gaseous Sn(CH3)F3 / ωB97X-D3(BJ) / electric dipole magnitude: 4.65 D